Computed values

Formula; Symmetry; Case; Functional; Remark; Result
gaseous Ru(acac)2; -; acac: acetylacetonato; PBE0-D3(BJ); -; "Ru-O bond distance, center to ligand 1.992 Å; partial charge on the central Ru from IAO population analysis 0.98 e; QTAIM atomic charge q(Ru) at the central atom 1.27 e"
fluorinated monoclinic HfO2(-111), with 18.3 F per nm²; -; reaction Hf(CH3COO)2* + 2 F* → Hf vacancy + HfF2(CH3COO)2(g) at a top Hf atom (originally bonded to already come out onto the surface, 6.3 Å from its site, and has 6 F), in a rebuilt form of the surface, 1.31 nm² cell; HSE06-D3(BJ)//r²SCAN+rVV10; "not checked against measurements; crowded by its periodic images; the surface has many rebuilt forms, and lower ones may exist; the surface is metastable, as it has a lower form"; E_des(etch product) 3.62 eV
lone copper adatom at a B step on Cu(111) whose edge has germanium in every second site; -; -; transition-state theory on PBEsol with r²SCAN+rVV10's prefactor; "the same calculation in r2SCAN+rVV10 missed its lab check on barriers; the added element's arrangement is assumed"; "rate constant k(25 °C) per path for terrace hops 4.4e+10 s⁻¹; rate constant k(100 °C) per path for terrace hops 9.6e+10 s⁻¹"
Mo; Im-3m; Li on Mo's site at the top of the slip by 1/2[1-11] on (110); PBEsol on r²SCAN geometries; not checked against measurements; ΔE_seg (site adjacent to the fault plane, nearest position, negative = segregation favored) -0.394 eV
nickel monoaluminide (NiAl); Pm-3m, No. 221; pure shear stress on the (112) plane in the [-1-11] direction; RPBE; -; "true shear stress at a shear strain of 21% 5.18 GPa; true shear stress at a shear strain of 24.5% 5.78 GPa; true shear stress at a shear strain of 28% 6.25 GPa; true shear stress at a shear strain of 31.5% 6.81 GPa; true shear stress at a shear strain of 35% 7.06 GPa; true shear stress at a shear strain of 38.5% 7.34 GPa"
interstitial C defect in the near-interface region of a SiO2/4H-SiC(11-20) stack; -; 0.9 Å into the amorphous SiO2 from interface 1, bonded to 1 C + 1 O at charge +2, bonded to 1 O at charge -2; DFT (r2SCAN); "one site in one model; shallow levels aren't counted; includes a wider rearrangement of the stack; the defect moves or rebonds away from this site"; lowest-energy charge state throughout the 4H-SiC gap 0.00 e
amorphous Si3N4, surface groups: 4.3 NH2/nm² + 4.3 NH/nm²; -; "reaction WF6 → WF5* + F* at a full inhibitor layer of acetic acid (bound by AcOH + NH2* → C2H3O2* + NH3; 4.3 per nm²), less one molecule per cell,, A = 1.16 nm², P = 10 Pa"; transition-state theory on HSE06-D3(BJ)//r²SCAN+rVV10; "not checked against measurements; its edge-sharing tetrahedra may be unusually reactive; one patch of a glass that a learned potential made; the product can fall back, so it assumes a further step that takes 1 s; the slab has a lower form; with estimated vibrations"; "log10 of the net turnover frequency in s⁻¹ at 250 °C, neglecting competing reactions -3.3; log10 of the net turnover frequency in s⁻¹ at 400 °C, neglecting competing reactions -5.3; log10 of the net turnover frequency in s⁻¹ at 550 °C, neglecting competing reactions -6.6"
gaseous FeS; -; name: iron monosulfide; ωB97M-V without VV10//ωB97X-D3(BJ); not checked against measurements; mean static electronic polarisability 8.91 Å³
gas-phase reaction Ru(C2H5)Cp(CO)2 + cyclo[NHSiH2NHSiH2] → Ru(NHSiH2NHSiH2CH2CH3)Cp(CO)2; -; "second reactant: a molecular model of a silazane ring of two Si; surface modeled: silicon nitride"; ωB97X-D3(BJ); -; "internuclear distance R(Ru-C) of the ruptured bond in the reaction product 4.65 Å; Mayer bond index for the cleaved Ru-C bond in the product 0.00; r(Ru–N) for the bond formed in the product 2.07 Å; Mayer bond index for the Ru-N bond formed in the product 0.73; r(Si–C) for the bond formed in the product 1.87 Å; Mayer bond index for the Si-C bond formed in the product 1.08"
a single W adatom on W(110) under 3% of biaxial compression; -; -; RPBE; not checked against measurements; lowest hopping diffusion barrier 0.898 eV
initially clean Si(100)-p(2×2) (asymmetric dimers) with 3.4 Cl/nm² added; -; recoil ejection of SiCl from the surface, outward momentum normal to the surface imparted to the entire SiCl moiety, attached via 3 Si–Si bonds with its Si lying 1.94 Å beneath the topmost atom, 1.18 nm² simulation cell, 0 K; r²SCAN molecular dynamics; "this method missed its lab check on differences between elements' cohesive energies; the threshold for a recoil of one of its atoms alone could be quite different"; "threshold energy for recoil ejection 8.92 eV; threshold recoil energy / frozen-atom removal energy 1.47"
zinc telluride (ZnTe); F-43m, No. 216; P at the Zn position (P_Zn); hybrid DFT (HSE06); -; "minimum P–Zn interatomic distance in charge state -2 2.39 Å; P displacement from the ideal lattice site, charge state -2 1.47 Å; minimum P–Zn interatomic distance in charge state -3 2.30 Å; P displacement from the ideal lattice site, charge state -3 1.68 Å"
rhenium (Re); P63/mmc, No. 194; Ga substituting for Re at the I2 intrinsic stacking fault on (0001); DFT (r2SCAN); "this method missed its lab check; the reference site may not be converged"; Δγ per 1% of sites (dilute random solution estimate) 13.7 mJ/m²
excess nitrogen atom in a-W2N; -; mean over sampled cells, zero-point vibrations neglected; DFT (r2SCAN); "not checked against measurements; the glass itself settled at a saddle, which makes this unsure; leaves out a cell with no converged saddle; exchange with the host's own atoms wasn't searched, and may be easier; for H in metallic glasses such barriers are mostly above the measured ones; a learned potential made the glass"; permeation activation energy (per atom, referenced to gas-phase N2) 1.17 eV
4H-silicon carbide; P63mc, No. 186; F at the C position (F_C), at the k site of C, total magnetic moment 0 μ_B for q = +1 and 1 μ_B for q = 0; HISS + one-dimensional multiphonon theory with HSE06 coupling; "from an extrapolated curve; near or past the s-wave limit, so it only shows fast capture; such values missed their lab check badly, and real capture can be far faster"; electron capture cross section by direct multiphonon emission at 300 K for the defect in charge state +1 5.3e-13 cm²
a-In–Ga–Zn–O with cation ratio In:Ga:Zn = 4:2:3; -; "O atom (bonded to 1 Ga and 3 Zn; 3.37 Å from the defect) at interstitial H (charge +1; as a hydroxyl; nearest metals Ga at 2.4 Å, Zn at 2.5 Å, In at 2.5 Å, Zn at 2.7 Å and In at 2.7 Å)"; HSE06 on r²SCAN geometries; "such values missed their lab check; a learned potential made the glass"; ¹⁷O quadrupole coupling constant (C_Q) -1.58 MHz
the reaction O2* → 2 O* on Ru(0001) precovered with 2.0 tmm per nm²; -; 1.02 nm² cell, tmm: trimethylenemethane; harmonic transition-state theory on r²SCAN+rVV10//rev-vdW-DF2; "the same calculation in rev-vdW-DF2 missed its lab check on clean surfaces' barriers; any barrier to entering the layer is left out; no saddle, as the path falls straight to the products"; log10(sr) at 300 °C, with sr the reactive sticking coefficient without blocking by the layer 0.0
GaAl7N8; Cm, No. 8; As at the N position (As_N), ordered alloy structure, 2a position with a local environment of 3 Al and 1 Ga at distances averaging 1.91 Å, each μ fixed at its elemental reference value; hybrid DFT (HSE06); not checked against measurements; "formation energy (EF = Eg/2) 5.17 eV; lowest-formation-energy charge state at midgap 0.00 e; formation energy E_f of the defect with charge +1 for a Fermi level at the top of the valence band 3.98 eV; formation energy E_f of the defect with charge 0 for a Fermi level at the top of the valence band 5.17 eV"
wurtzite gallium nitride; -; Fe-vacancy pair (Fe_Ga–V_Ga), defect charge -3, electron spin 5/2, point symmetry ~C1; r²SCAN on HSE06 geometries; -; "N↑ − N↓ summed over all Fe atoms 3.93 electrons; N↑ − N↓ summed over all Ga atoms 0.13 electrons; N↑ − N↓ summed over all N atoms 0.94 electrons"
As_Si defect 0.6 Å beneath the Co/Si-terminated (100) surface of CoSi; -; -; r²SCAN+rVV10 on rescaled rev-vdW-DF2 geometries; "the same calculation in rev-vdW-DF2 missed its lab check on pure metals; the slab may have a lower magnetic state"; impurity segregation energy, E(this site) − E(same site type 4.4 Å deep) -0.93 eV
slab model of the cubic ZrO2 (111) surface (Fm-3m, free-standing, 5 cation layers); -; at -3% biaxial strain, bare, held to its symmetry; r²SCAN+rVV10; "not checked against measurements; keeps its phase only while its symmetry is held"; "specific surface energy (mean of both faces, relative to the equally strained crystal) 1.0 J/m^2; energy with respect to strain-free monoclinic bulk (P21/c) 461.4 meV per cation; relative energy (vs. this slab's lowest-energy structure found) 28 meV per cation; unsigned vacuum potential jump ΔV_vac between opposite faces 0.00 eV"
Al(C2H5) adsorbed on Al-terminated RuAl(100); -; -; r²SCAN+rVV10//rev-vdW-DF2; the same calculation in rev-vdW-DF2 missed its lab check; formation energy referenced to solid Al and gas-phase CH4 and H2 2.08 eV
gaseous SiF3(NHMe)⁺; -; doublet, cation of: trifluoro(methylamino)silane; ωB97X-D3(BJ); -; "Hirshfeld charge of the silicon atom 0.77 e; q_Hirshfeld per F atom -0.12 e; Hirshfeld charge on the methylamido ligand 0.61 e; unpaired spin population on silicon from Hirshfeld analysis 0.04; per-atom F Hirshfeld spin population 0.00; Hirshfeld spin population on the methylamido ligand 0.93"
shorted metal-insulator-metal capacitor with WSi2(110) electrodes and a wurtzite AlN(0001) dielectric; -; 8 cation planes thick, tetragonal WSi2 strained to fit the film, abrupt single-domain model, planes counted from the interface that the polarization points away from; r²SCAN+rVV10; "not checked against measurements; an electrode reconstructed"; "average cation Bader charge in cation layer 1 2.39 e; average cation Bader charge in cation layer 2 2.40 e; average cation Bader charge in cation layer 3 2.40 e; average cation Bader charge in cation layer 4 2.40 e; average cation Bader charge in cation layer 5 2.40 e; average cation Bader charge in cation layer 6 2.40 e"